First-principles data

cubic CaLa3P4 [Pm-3m] was studied in r2SCAN+rVV10, where its absorption of a small sphere in water (400 to 700 nm) equals 13 μm²/μm³ and its absorption of a small sphere in water (700 to 1350 nm) equals 12 μm²/μm³.
Within r2SCAN, Ca4LaMg5 [P4/mmm] is found to have a bulk modulus of 28 GPa.
Within r2SCAN, tetragonal Sr2MgAg3As4 [P-4m2] is found to have a shear modulus of 24.4 GPa, a Young's modulus of 64.9 GPa, a Poisson ratio of 0.33, a density of 6.05 g/cm³, a hydrostatic bulk modulus of 64.3 GPa and a universal anisotropy index of 0.23.
monoclinic BiS2 [C2/m] was studied in r2SCAN+rVV10, where its mean Bader basin volume (Bi) equals 22.5 Å³ and its mean Bader basin volume (S) equals 24.8 Å³.
tetragonal CsCo2Se2 [I4/mmm] was studied in r2SCAN, where its gap slope with pressure equals 0.9 meV/GPa, its calculated gap slope with log volume equals -0.04 eV, its calculated least direct gap slope with log volume equals -0.63 eV, its log moment slope with log volume equals 0.27 and its hydrostatic bulk modulus equals 39.3 GPa.
Within r2SCAN+U, triclinic FeS2O6 [P-1] is found to have a magnetic moment of 0.00 μB/atom.
Within r2SCAN+U, rhombohedral BaFe3(CO3)4 [R3] is found to have an energy above hull of 46 meV/atom and a density of 3.99 g/cm³.
monoclinic AgSn2GeSe4 [P2/m] was studied in r2SCAN, where its states at the Fermi level per eV per atom of its element (Ag 4d) equals 0.10, its states at the Fermi level per eV per atom of its element (Sn 5s) equals 0.24, its states at the Fermi level per eV per atom of its element (Sn 5p) equals 0.074, its states at the Fermi level per eV per atom of its element (Ge 4s) equals 0.075, its states at the Fermi level per eV per atom of its element (Ge 4p) equals 0.12 and its states at the Fermi level per eV per atom of its element (Se 4p) equals 0.31.
cubic Pt6CuGa [Fm-3m] was studied in r2SCAN, where its shear modulus equals 69.0 GPa, its Young's modulus equals 189 GPa, its Poisson ratio equals 0.37, its density equals 18.4 g/cm³, its hydrostatic bulk modulus equals 242 GPa and its universal anisotropy index equals 0.45.
Within r2SCAN, monoclinic Hf2IrZn [P21/m] is found to have an interband ε2 (3 eV) of 13 and an interband ε2 (5 eV) of 11.
Within r2SCAN, hexagonal HfPdZn4 [P6/mmm] is found to have an interband ε2 (0.5 eV) of 59, an interband ε2 (0.75 eV) of 67, an interband ε2 (1 eV) of 40, an interband ε2 (1.25 eV) of 22, an interband ε2 (1.5 eV) of 15 and an interband ε2 (2 eV) of 16.
Na3PdSc3O8 [R-3m] was studied in r2SCAN, where its electron effective mass equals 1.10 m_e.
rhombohedral AlCmO3 [R-3c] was studied in r2SCAN, where its quadrupole coupling size (O) equals 1.27 MHz and its highest NQR line (O) equals 0.358 MHz.
monoclinic C14H14N8NiO2 [P21/c] was studied in r2SCAN+rVV10, where its elastic constant (C11) equals 19.6 GPa, its elastic constant (C12) equals 10.1 GPa, its elastic constant (C13) equals 10.3 GPa, its elastic constant (C22) equals 43.2 GPa, its elastic constant (C23) equals 19.7 GPa and its elastic constant (C33) equals 22.5 GPa.
hexagonal Sr2Pd3Ag [P63/mmc] was studied in r2SCAN, where its width of hyperbolic range equals 0.00 eV and its mean interband ε2 from 800 to 2500 nm equals 29.
Within r2SCAN, tetragonal La4NS3 [I4/mmm] is found to have an interband ε2 (3 eV) of 3.1 and an interband ε2 (5 eV) of 4.7.
AcPaMoO6 [Pc] was studied in r2SCAN, where its calculated band gap equals 0.49 eV.
monoclinic ScPd3Pt [C2/m] was studied in r2SCAN, where its nearest neighbours (Sc–Pd) equals 2.71 Å, its nearest neighbours (Sc–Pt) equals 2.72 Å and its nearest neighbours (Pd–Pt) equals 2.76 Å.
Within r2SCAN+U, NiRhNbO6 [P42nm] is found to have a mean Bader basin volume (Ni) of 8.4 Å³, a mean Bader basin volume (Rh) of 10.2 Å³, a mean Bader basin volume (Nb) of 8.9 Å³ and a mean Bader basin volume (O) of 11.6 Å³.
monoclinic HfTa2Sn [P21/m] was studied in r2SCAN, where its density equals 13.6 g/cm³.
Within r2SCAN, rhombohedral W2CrMn3 [R-3m] is found to have a permittivity at 633 nm (ε1) of 8.0 and a permittivity at 633 nm (ε2) of 35.
Within r2SCAN, orthorhombic PtF4 [Fdd2] is found to have a bulk modulus of 42 GPa.
The 119Sn Mössbauer spectrum of La2Pd4Al3Sn [P-4m2] was studied in r2SCAN, where its isomer shift against CaSnO3 or SnO2 (Sn) equals 1.65 mm/s, its quadrupole splitting (Sn) equals 0.69 mm/s, its field gradient Vzz (Sn) equals -8.31 ×10²¹ V/m² and its field gradient's asymmetry (Sn) equals 0.00.
Within r2SCAN, tetragonal PrNdCu2O2S2 [P4mm] is found to have an electrons per atom (filled shells, Pr 5d) of 1.4, a band centre from the valence band top (filled shells, Pr 5d) of -3.93 eV, an electrons per atom (filled shells, Nd 5d) of 1.4, a band centre from the valence band top (filled shells, Nd 5d) of -3.94 eV, an electrons per atom (filled shells, Cu 3d) of 9.8 and a band centre from the valence band top (filled shells, Cu 3d) of -2.05 eV.